DFT results

According to r2SCAN+rVV10, BaAu<sub>2</sub>SiSe<sub>4</sub> in No. 23 has a heat of formation of -0.8 eV per atom. According to r2SCAN meta-GGA, molybdenum(III) oxide in No. 12 has a heat of formation of -1.8 eV per atom. At the r2SCAN+U level, the barium yttrium cobalt oxide BaY<sub>2</sub>CoO<sub>5</sub> in No. 14 shows a heat of formation of -3.1 eV per atom. At the r2SCAN+rVV10 level, the lithium fluoride Li<sub>3</sub>F<sub>2</sub> in No. 166 shows a heat of formation of -2.5 eV per atom. According to HSE06 hybrid DFT, the strontium bismuth oxide Sr<sub>5</sub>Bi<sub>2</sub>O<sub>2</sub> in No. 46 has a heat of formation of -1.8 eV per atom. At the r2SCAN meta-GGA level, Zr2TcIn in P4/mmm shows a heat of formation of -0.5 eV per atom. According to r2SCAN+rVV10, Sc3PbN in Pm-3m (spin polarisation off) has a heat of formation of -1.2 eV per atom. According to r2SCAN meta-GGA, the iron germanide Fe<sub>5</sub>Ge in No. 164 has a heat of formation of -0.1 eV per atom.